Within HSE06, Sn on Si's site next to interstitial O in α-quartz SiO2 (space group P3221) (charge +2, spin 1, about C1 symmetry) is found to have a N↑ − N↓ summed over all O atoms of 1.98 electrons, a N↑ − N↓ summed over all Si atoms of 0.02 electrons and a N↑ − N↓ summed over all Sn atoms of 0.00 electrons.